Computed values

MgZn2Te3 (Cc), interstitial chlorine atom / the study of a defect (r2SCAN+rVV10, against HSE06's band edges) / defect's formation energy in mid-gap, under the growth that favours it: 1.84 eV / interstitial's formation energy in mid-gap, from its element: -0.52 eV